{"formula": "the reaction cyclo[CH(O)CHCHCHCHCH]* → C6H6* + O* on Mo(321)", "xc": "r²SCAN+rVV10//rev-vdW-DF2", "remark": "not checked against measurements", "reaction energy for separately adsorbed reactants and products [eV]": -1.66}